First-principles data

- IrPtGe$_{2}$ (No. 26): DFT-PBE electronic DOS in a window of about ±0.2 eV centered on the Fermi energy 0.164 states/eV per atom
- CuZnAl$_{4}$ (No. 97), (100) slab, 12.4 Å slab: DFT-PBE mean nearest-neighbor separation 2.542 angstrom, film thickness (nucleus to nucleus) 10.72 angstrom, shortest interatomic distance 2.463 angstrom
- Cs$_{4}$F$_{2}$ICl (No. 83), selenium substituting for chlorine ($\mathrm{Se_{Cl}}$), on 1 of 4 sublattice sites: DFT-PBEsol total spin moment per cell 0.999 μB, max. atomic spin moment m$_{s}$ 0.741 μB
- ZrN (No. 194), (10$\bar{1}$0) slab, 8.2 Å slab: DFT-PBE electronic DOS in a window of about ±0.2 eV centered on the Fermi energy 0.380 states/eV per atom
- Li$_{3}$Ga$_{2}$ (No. 166), (0001) slab, 9.2 Å slab: WC electronic DOS in a window of about ±0.2 eV centered on the Fermi energy 0.479 states/eV per atom
- α2-Ti$_{3}$Al, silicon substituting for aluminum ($\mathrm{Si_{Al}}$), on 1 of 6 sublattice sites: DFT-PBEsol cell length a 5.666 angstrom, c 4.584 angstrom, ⟨d$_{NN}$⟩ (dopant site, 12-fold coordination) 2.787 angstrom, relative change in volume per atom -1.248 %
- K$_{2}$TeO$_{3}$ (No. 147): SCAN harmonic mean of the directional hole effective masses 2.172 m₀
- Sc3In2N5 (C2/m), neutral N interstitial, 30-atom cell, from the pure elements: MACE-MPA-0 (machine-learned potential) formation enthalpy 2.91 eV
- galena (PbS): DFT-PBEsol cell length a 5.902 angstrom, mass density 7.731 g/cc, mean nearest-neighbor separation 2.951 angstrom, avg. distance from S to its 6 NNs 2.951 angstrom; vs measured: a = 5.936 Å (galena), density = 7.6 g/cm³ (galena)
- HfSnSe$_{4}$ (No. 7): DFT-PBEsol mean atomic volume 23.0 Å3/atom
- Ti2IrNiSi2 (P21/m): DFT-PBE cell length a 6.231 angstrom, b 3.757 angstrom, c 7.162 angstrom, mass density 7.979 g/cc, mean nearest-neighbor separation 2.433 angstrom, ∠(a, c) of the conventional cell 90.40 deg
- Ga$_{2}$TeS (No. 160), 2D slab, 2-layer slab: r²SCAN+D3(BJ) (remark: doubtful) E$_{vac}$ − E$_{CBM}$ 4.87 eV